When K2TiH6 (P-62m, No. 189) (element: K) is calculated with r2SCAN, the field gradient Vzz at K is 3.39 10²¹ V/m², the asymmetry η of the gradient at K is 0.00, the quadrupole coupling of ³⁹K is 4.95 MHz and the quadrupole resonance frequency of ³⁹K is 2.47 MHz.